{"compound": "amorphous InGaZnO₄ with a low mass density of 5.24 g cm⁻³", "system": "Ga atom (with a share of the trapped electrons; neighbours O at 1.88, 1.91 and 1.93 Å; nearest metal Zn at 2.51 Å; 1.46 Å from the defect) at an O vacancy (charge 0; the missing O was bonded to 1 In, 1 Ga and 1 Zn; nearest metals Ga at 1.5 Å, Zn at 1.7 Å, In at 2.3 Å, Zn at 3.0 Å and Zn at 3.2 Å)", "method": "LAK ΔSCF on r2SCAN geometries", "remark": "not checked against measurements; a learned potential made the glass; the structure isn't a minimum in HSE06", "Ga 2p XPS binding energy shift vs. the mean over Ga atoms in the defect-free film [eV]": -0.40}
{"compound": "amorphous SiO2 with 4.1 OH per nm²", "system": "C atom (in a molecule with no bond to the surface; bonded to H, 2 C and Ru; C-C 1.43 to 1.52 Å, C-Ru 2.18 Å; one of 4 alike) of intact adsorbed (benzene)(1,3-cyclohexadiene)ruthenium, coverage 0.69 per nm²", "method": "r2SCAN ΔSCF on r2SCAN+rVV10 geometries", "remark": "its lab check passed, but had no case like this; one small patch, and a learned potential made the glass; the surface is metastable, as it has a lower form", "E_B(C 1s) (adsorbate-free surface E_vac = 0, calibrated to one experimental line) [eV]": 289.27}
{"compound": "monoclinic hafnium dioxide", "space_group": "P2₁/c", "system": "sulfur-on-oxygen substitution, q = 0, 3-coordinate O site, point group C1", "method": "HSE06 at r2SCAN's lattice", "average distance between the defect S atom and 2 neighboring Hf atoms [Å]": 2.365}
{"compound": "chlorine as an impurity at the asymmetrical 70° (10 6̄ 4̄ 1)//(8 6̄ 2̄ 9̄) boundary in h.c.p. ruthenium", "system": "lowest-energy structure located, 7.94 solutes per nm²", "method": "DFT-r2SCAN", "remark": "the solute changed the boundary's structure; a lower structure may exist; without spin, though a magnetic state lies lower", "minimum Cl-Ru distance [Å]": 2.32, "average Bader partial charge on solute chlorine atoms [e]": -0.47, "average volume of the Voronoi polyhedra around the Cl solute atoms [Å^3]": 20.4}